{"formula": "Rh3Ni2Cu", "sg": "P3m1", "xc": "SCAN", "calculated band gap [eV]": 0.0}